Calculated properties

With DFT (r2SCAN), we obtain for La on Hf's site next to Nb on Hf's site in monoclinic HfO2 [P21/c] (charge 0) (remark: such values missed their lab check, which had only other elements) a ΔEB(Hf 4f) w.r.t. perfect bulk (initial-state approx., 1 atom, 2.8 Å from defect center) of 0.09 eV.

With HSE06 at r2SCAN's lattice, we obtain for S at the Si position in 4H-silicon carbide [P6_3mc, #186] (4H, q = +2, point group C3v) an interatomic distance d_S–C from the defect S, averaged over 4 adjacent C atoms of 1.793 Å.